interstitial H in amorphous InGaZnO4, charge -1, as a hydroxyl whose O is bonded to Zn at 1.97 Å, Zn at 2.15 Å, Ga at 2.18 Å, with the next O 1.71 Å from H | r2SCAN (remark: a learned potential made the glass; this method's wavenumbers just missed their lab check) | harmonic ν(O-H) 3320 cm-1 | bond length d(O-H) 0.983 Å | net charge on H by Bader partitioning 0.61 e